When an unsupported 10-cation-layer slab model of the brookite TiO2 (100) surface (indexed on a 9.2 × 5.4 × 5.1 Å cell, bare) is calculated with one-shot HSE06 on r2SCAN+rVV10 orbitals and geometries (remark: not checked against measurements; these methods wrongly put other TiO2 phases below rutile), the energy relative to the bulk rutile (P42/mnm) phase is 126.8 meV per cation and the energy of the crystal that it was cut from relative to the bulk rutile (P42/mnm) phase is -42.7 meV per cation.